DFT results

* GdCu4In (space group F-43m), neutral Gd vacancy, 24-atom cell: HSE06 hybrid DFT (remark: doubtful: the k-mesh, or the interpolation on it, may be too coarse) total spin magnetic moment of the cell 21.25 μB